Within RPA@r²SCAN, TiTaSi2 (P2/m) (remark: doubtful: it includes the strain energy of another functional's geometry) is found to have an E_form of -0.13 eV per atom.

Mg2Sc2Cu (I4/mmm) was studied in DFT-LDA (remark: doubtful: it includes the strain energy of another functional's geometry), where its E_form equals -0.11 eV per atom.

Within SOGGA11, BaTi2P2 (I4/mmm) is found to have an E_form of -1.18 eV per atom.

MgYPt2 (Fm-3m) was studied in SCAN+rVV10, where its E_form equals -1.17 eV per atom.